Computed values

Q: What does r2SCAN+rVV10 give for the reaction O-Ge(OEt)3* + Te(SiMe3)2 → O-Ge(OEt)2(Te(SiMe3))* + SiMe3(OEt) (ligand swap with a co-reactant; following O-H* + Ge(OEt)4 → O-Ge(OEt)3* + EtOH; the grafted Ge is bonded to one O of the surface) on α-cristobalite SiO2(101) at a hydroxyl coverage of 4.9 nm⁻² (one OH per silanol Si) (in-plane supercell area of 1.63 nm²) (remark: so low a frequency is only rough)?
A: The lower bound on the transition state's imaginary frequency is 92 cm-1.

Q: What does PBEsol on HSE06 geometries give for Ti_Hf-V_O in HfO2 (Pca21) (charge -2, spin 1, on the O site with 4 Hf at a mean 2.18 Å, about C1 symmetry, nucleus: Hf with 6 O at 2.06 to 2.22 Å, 3.21 Å from the atom with the most spin) (remark: hardly checked against measurements for such a metal; the electron may be partly the host's own; the isotropic part lacks core polarization)?
A: The isotropic ¹⁷⁷Hf hyperfine coupling a is -5.09 MHz and the axial ¹⁷⁷Hf hyperfine coupling b (A∥ = a + 2b) is 0.55 MHz.